Computed values

clean Si(100) surface with the p(2×2) buckled-dimer reconstruction, one impact of a neutral 5 eV H atom, incident along the normal, on a line that passes 1.79 Å from Si at the top and 0.84 Å from Si 1.4 Å below the top, slab at 0 K, at the moment of the greatest force on the projectile
functional: r2SCAN molecular dynamics
remark: one trajectory, not a mean
force acting on the projectile: 25.9 eV/Å
distance r from the incident particle to the nearest Si atom: 1.02 Å

bare (111) face of Pt, one impact of a neutral 14.3 eV Xe atom, target at 0 K, bombarded at 45° to the normal, line of incidence 1.09 and 1.00 Å from two Pt atoms in the top surface plane, when the incident particle experiences the largest force
functional: r2SCAN molecular dynamics
remark: one trajectory, not a mean
force acting on the projectile: 25.1 eV/Å
distance r from the incident particle to the nearest Pt atom: 1.98 Å
projectile depth coordinate measured from the host's highest atom (positive into the solid): -1.76 Å
projectile kinetic energy E_k: 6.08 eV

bare m-HfO2(-111) surface, one impact of a neutral 35 eV Ar atom, incident along the normal, aimed at a point 0.1 Å from the highest Hf atom, on a line that passes 1.69 Å from O at the top and 0.10 Å from Hf 0.9 Å below the top, slab at 0 K, at the moment of the greatest force on the projectile
functional: r2SCAN molecular dynamics
remark: one trajectory, not a mean
force acting on the projectile: 102.6 eV/Å
distance r from the incident particle to the nearest Hf atom: 1.48 Å
projectile depth coordinate measured from the host's highest atom (positive into the solid): -0.52 Å
projectile kinetic energy E_k: 2.29 eV

two-dimensional MoS2 monolayer, one impact of a neutral 25 eV Ar atom, incident along the normal, aimed at a point 0.1 Å from the highest Mo atom, on a line that passes 1.77 Å from S at the top and 1.80 Å from S at the top, slab at 0 K, at the moment of the greatest force on the projectile
functional: r2SCAN molecular dynamics
remark: one trajectory, not a mean
force acting on the projectile: 24.3 eV/Å
distance r from the incident particle to the nearest Mo atom: 1.84 Å
projectile depth coordinate measured from the host's highest atom (positive into the solid): -0.18 Å
projectile kinetic energy E_k: 0.59 eV

bare W(100), one impact of a neutral 15 eV He atom, incident along the normal, on a line that passes 0.53 Å from W at the top and 1.73 Å from W 1.5 Å below the top, slab at 0 K, at the moment of the greatest force on the projectile
functional: r2SCAN molecular dynamics
remark: one trajectory, not a mean
force acting on the projectile: 55.2 eV/Å
distance r from the incident particle to the nearest W atom: 1.14 Å
projectile depth coordinate measured from the host's highest atom (positive into the solid): -0.97 Å
projectile kinetic energy E_k: 2.90 eV

(0001) facet of a graphite crystal, one impact of a neutral 56 eV Ar atom, incident along the normal, on a line that passes 0.70 Å from C at the top and 0.72 Å from C at the top, slab at 0 K, at the moment of the greatest force on the projectile
functional: r2SCAN molecular dynamics
remark: one trajectory, not a mean
force acting on the projectile: 40.6 eV/Å
distance r from the incident particle to the nearest C atom: 1.39 Å
projectile depth coordinate measured from the host's highest atom (positive into the solid): -0.88 Å